First-principles data

am-InGaZnO$_4$, Ga atom (bonded to 4 O; 3.32 Å from the defect) at an O vacancy holding two H (charge 0; as two H on metals; the missing O was bonded to 2 In and 1 Zn; nearest metals In at 2.0 Å, In at 2.4 Å, Zn at 3.2 Å, Ga at 3.3 Å and Ga at 3.6 Å) | LAK on r²SCAN geometries (remark: such values missed their lab check; a learned potential made the glass; the sign means little, as η is near 1) | ⁷¹Ga quadrupolar coupling constant C_Q -12.3 MHz
bare rutile TiO2(110), surface O atom (bonded to 3 Ti, and to Hf of the adsorbate; 1.1 Å below the adsorbate-free surface's top heavy atom) beside the adsorbed product of the step HfCl4 → HfCl3* + Cl*, coverage 0.87 per nm² | PBEsol ΔSCF on r²SCAN+rVV10 geometries (remark: its lab check passed, but had no case like this; the product may have lower forms) | O 1s BE (vs. E$_{vac}$ of the adsorbate-free surface, one-point calibration to experiment) 536.27 eV | ΔBE(O 1s) vs. the substrate peak 0.15 eV